{"formula": "tetragonal Rh3Sr4O10", "sg": "I4/mmm, tetragonal", "xc": "DFT (r2SCAN)", "bare plasma frequency ωpl [eV]": 3.00, "r.m.s. Fermi speed [×10⁵ m/s]": 2.88, "figure of merit ρ0λ [×10⁻¹⁶ Ω m²]": 17.8, "ωp,min [eV]": 0.46, "maximum plasma energy ħω_p [eV]": 3.66, "ρ0λ along the best axis [×10⁻¹⁶ Ω m²]": 12.1}